Simulation summary

We ran PBEsol on r²SCAN geometries on a Cr$_{\mathrm{W}}$ center in WN (space group Pm$\bar{3}$m) and found that its Cr site moment, m(Cr) is 0.61 μB.

We ran PBEsol on r²SCAN geometries on Cr migration by the interstitial mechanism in CoSi2 (space group Fm-3m) and found that its μ(Cr) in the lowest-energy state is 1.11 μB.

When Cr diffusing by the vacancy mechanism in Os (space group P6$_{3}$/mmc) (on Os's site, paired with a vacancy of Os) is calculated with PBEsol on r²SCAN geometries, the magnetic moment of Cr at the transition state is 0 μB.

We ran RPBE on r²SCAN geometries on Cr diffusing by the vacancy mechanism in Mo$_{2}$C (space group Pbcn) (on Mo's site, paired with a vacancy of Mo, axes a < c < b) and found that its magnetic moment of Cr at the transition state is 1.48 μB.

When Cr diffusing by the vacancy mechanism in MoP (space group P$\bar{6}$m2) (on Mo's site, paired with a vacancy of Mo) is calculated with PBEsol on r²SCAN geometries, the μ(Cr) in the lowest-energy state is 0 μB.

When a Cr$_{\mathrm{Ta}}$ center in TaSi$_{2}$ (space group P6$_{2}$22) is calculated with RPBE on r²SCAN geometries, the Cr site moment, m(Cr) is 0.54 μB.

We ran optB86b-vdW on r²SCAN geometries on Cr interstitial migration in Ti$_{2}$AlN (space group P6$_{3}$/mmc) and found that its magnetic moment of Cr at the transition state is 2.15 μB.